{"formula": "Mg4NiTl", "sg": "#97", "xc": "DFT-PBEsol", "lowest optical phonon at the zone centre (negative if imaginary) [cm⁻¹]": 67.31}
{"formula": "Heusler LiRh2Si", "xc": "DFT-PBEsol", "lowest optical phonon at the zone centre (negative if imaginary) [cm⁻¹]": 228.3}